{"formula": "Si3H", "case": "two-dimensional (2D) nanosheet", "xc": "hybrid DFT (HSE06)", "calculated band gap [eV]": 1.48}
{"formula": "LiAuSb", "sg": "P-43m", "xc": "PET-OMAD-S (machine-learned potential)", "heat of formation [eV per atom]": -0.20}